{"compound": "InGaZnO₄ (amorphous, quench rate = 270 K/ps)", "system": "O atom (neighbours Zn at 1.90 Å (which has 4 O), Zn at 1.95 Å (4 O), In at 2.09 Å (5 O), Zn at 2.09 Å (5 O); 3.29 Å from the defect) at an O vacancy (charge 0; the missing O was bonded to 1 In, 1 Ga and 1 Zn; nearest metals Ga at 1.6 Å, In at 2.4 Å, Zn at 2.5 Å, Zn at 2.8 Å and In at 3.0 Å)", "method": "r2SCAN", "remark": "such values missed their lab check; a learned potential made the glass; it may ionize in a larger cell", "C_Q(¹⁷O) [MHz]": -2.54, "ηQ": 0.52}